F-terminated Si(100)-(2×1) (one F per dimer atom), one impact of a neutral 50 eV Ar atom, tilted 75° from normal incidence, impact parameter 0.63 Å relative to F 1.5 Å above the top and 1.83 Å relative to F 1.5 Å above the top, 0 K, depth referenced to the highest host atom (negative above)
functional: r2SCAN molecular dynamics
remark: one trajectory, not a mean
E$_k$(projectile) at t = 25.9 fs: 50.08 eV
E$_k$(projectile) at t = 30.1 fs: 50.07 eV
E$_k$(projectile) at t = 51.1 fs: 49.37 eV
E$_k$(projectile) at t = 60 fs: 30.44 eV
E$_k$(projectile) at t = 72.9 fs: 22.35 eV
E$_k$(projectile) at t = 111.2 fs: 22.31 eV

β-Si$_3$N$_4$(0001) (6.0 NH$_2$/nm², 6.0 NH/nm²) after adding 2.7 HCl/nm², one impact of a neutral 50 eV Ar atom, incident along the normal, on a line that passes 1.67 Å from Cl 1.9 Å above the top and 1.51 Å from H 0.5 Å above the top, slab at 0 K, depths below the host's highest atom, negative above it
functional: r2SCAN molecular dynamics
remark: one trajectory, not a mean
E$_k$(projectile) at t = 26.7 fs: 43.16 eV
E$_k$(projectile) at t = 31.2 fs: 42.77 eV
E$_k$(projectile) at t = 42.1 fs: 28.56 eV
E$_k$(projectile) at t = 62.7 fs: 4.83 eV
E$_k$(projectile) at t = 146.9 fs: 0.51 eV
E$_k$(projectile) at t = 268.5 fs: 0.09 eV

reconstructed F-terminated a-SiO$_2$ surface, one impact of a neutral 35 eV Ar atom, incident along the normal, aimed at a point 0.1 Å from the highest atom, which is F, on a line that passes 0.10 Å from F 0.8 Å above the top and 1.02 Å from Si 0.4 Å below the top, slab at 0 K, depths below the host's highest atom, negative above it
functional: r2SCAN molecular dynamics
remark: the total energy wasn't well conserved; one trajectory, not a mean; a learned potential made the glass
E$_k$(projectile) at t = 55.7 fs: 1.21 eV
E$_k$(projectile) at t = 81.7 fs: 1.18 eV
E$_k$(projectile) at t = 230.4 fs: 1.47 eV
E$_k$(projectile) at t = 402.4 fs: 0.19 eV
E$_k$(projectile) at t = 588.4 fs: 0.70 eV
E$_k$(projectile) at t = 831.4 fs: 0.36 eV